DFT results

compound	symmetry	method	theoretical bandgap energy [eV]
CrMo2Os6Si3	Immm	HSE06 hybrid DFT	0.0
HfTiSSe3	P3m1	DFT-LDA	0.0